DFT results

- tetragonal ordered NiIn₀.₂Al₀.₈ (No. 123): r2SCAN meta-GGA principal EFG component V_zz at the In site -3.69 ×10²¹ V/m², asymmetry parameter of the electric field gradient at In 0.00, In quadrupolar coupling constant C_Q (absolute value) 68.9 MHz, highest In NQR frequency 11.5 MHz
- tetragonal YRu₂RhB (No. 123): r2SCAN meta-GGA principal EFG component V_zz at the Y site -0.18 ×10²¹ V/m², asymmetry parameter of the electric field gradient at Y 0.00, principal EFG component V_zz at the Ru site -10.2 ×10²¹ V/m², asymmetry parameter of the electric field gradient at Ru 0.29, Ru quadrupolar coupling constant C_Q (absolute value) 113 MHz, highest Ru NQR frequency 33.4 MHz
- monoclinic KAc₂(IO₆)(O₂) (No. 10): r2SCAN meta-GGA principal EFG component V_zz at the I site -3.47 ×10²¹ V/m², asymmetry parameter of the electric field gradient at I 0.21, I quadrupolar coupling constant C_Q (absolute value) 57.7 MHz, highest I NQR frequency 17.2 MHz
- AgMgSnSe4 (Imma): r2SCAN+rVV10 principal EFG component V_zz at the Sn site -8.75 ×10²¹ V/m², asymmetry parameter of the electric field gradient at Sn 0.49
- double perovskite Sr₂ErMoO₆: r2SCAN+U principal EFG component V_zz at the Sr site -4.82 ×10²¹ V/m², asymmetry parameter of the electric field gradient at Sr 0.51, Sr quadrupolar coupling constant C_Q (absolute value) 35.6 MHz, highest Sr NQR frequency 5.80 MHz, principal EFG component V_zz at the Mo site 9.64 ×10²¹ V/m², asymmetry parameter of the electric field gradient at Mo 0.22
- rhombohedral Ti₃Ru₄Al (No. 166): r2SCAN meta-GGA principal EFG component V_zz at the Al site -0.05 ×10²¹ V/m², asymmetry parameter of the electric field gradient at Al 0.00, Al quadrupolar coupling constant C_Q (absolute value) 0.172 MHz, highest Al NQR frequency 0.052 MHz
- monoclinic Ga₂Te₂Se (No. 9): r2SCAN+rVV10 principal EFG component V_zz at the Se site -19.4 ×10²¹ V/m², asymmetry parameter of the electric field gradient at Se 0.25
- orthorhombic La₃Cu₃Ga (No. 63): r2SCAN meta-GGA principal EFG component V_zz at the Ga site 1.28 ×10²¹ V/m², asymmetry parameter of the electric field gradient at Ga 0.26, Ga quadrupolar coupling constant C_Q (absolute value) 5.28 MHz, highest Ga NQR frequency 2.67 MHz
- cubic Mn₃InC (No. 221): r2SCAN meta-GGA principal EFG component V_zz at the Mn site -10.5 ×10²¹ V/m², asymmetry parameter of the electric field gradient at Mn 0.00, Mn quadrupolar coupling constant C_Q (absolute value) 84.1 MHz, highest Mn NQR frequency 25.2 MHz, principal EFG component V_zz at the In site 2.38 ×10²¹ V/m², asymmetry parameter of the electric field gradient at In 0.00
- Ti2PdP2 (P63/mmc): r2SCAN meta-GGA principal EFG component V_zz at the Ti site -0.20 ×10²¹ V/m², asymmetry parameter of the electric field gradient at Ti 0.00, Ti quadrupolar coupling constant C_Q (absolute value) 1.18 MHz, highest Ti NQR frequency 0.254 MHz
- cubic Sr₄Fe₃InO₁₂ (No. 229): r2SCAN+U principal EFG component V_zz at the In site 0.00 ×10²¹ V/m²
- tetragonal ordered InSb₀.₅As₀.₅ (No. 115): r2SCAN+rVV10 principal EFG component V_zz at the In site -0.96 ×10²¹ V/m², asymmetry parameter of the electric field gradient at In 0.27, In quadrupolar coupling constant C_Q (absolute value) 18.0 MHz, highest In NQR frequency 2.98 MHz, principal EFG component V_zz at the Sb site 3.89 ×10²¹ V/m², asymmetry parameter of the electric field gradient at Sb 0.00
- orthorhombic Cs₄Mg₂PbSn (No. 38): r2SCAN meta-GGA principal EFG component V_zz at the Sn site 3.55 ×10²¹ V/m², asymmetry parameter of the electric field gradient at Sn 0.67
- tetragonal Cs₄SiS₄ (No. 137): r2SCAN+rVV10 principal EFG component V_zz at the S site 11.5 ×10²¹ V/m², asymmetry parameter of the electric field gradient at S 0.17, S quadrupolar coupling constant C_Q (absolute value) 19.3 MHz, highest S NQR frequency 9.71 MHz
- KNa2NiO2 (P21/c): r2SCAN meta-GGA principal EFG component V_zz at the K site 1.05 ×10²¹ V/m², asymmetry parameter of the electric field gradient at K 0.42, K quadrupolar coupling constant C_Q (absolute value) 1.54 MHz, highest K NQR frequency 0.791 MHz, principal EFG component V_zz at the Ni site 17.0 ×10²¹ V/m², asymmetry parameter of the electric field gradient at Ni 0.97
- MnI2·2H2O (C2/m): r2SCAN+U+rVV10 principal EFG component V_zz at the Mn site -5.23 ×10²¹ V/m², asymmetry parameter of the electric field gradient at Mn 0.04, Mn quadrupolar coupling constant C_Q (absolute value) 41.7 MHz, highest Mn NQR frequency 12.5 MHz, principal EFG component V_zz at the O site -16.3 ×10²¹ V/m², asymmetry parameter of the electric field gradient at O 0.59